First-principles data

[PET-MAD-S 1.6 (machine-learned potential)] IrPt (space group R-3m, No. 166), (10-10)-oriented surface, 4.0-Å-thick slab: surface energy = 2.1 J/m²